DFT results

## fcc scandium(III) hydride
HSE06 + spin-orbit coupling results
undoped carriers of each sign (300 K): 1.5e+21 per cm³
undoped carriers of each sign (600 K): 1.6e+21 per cm³
undoped carriers of each sign (900 K): 1.6e+21 per cm³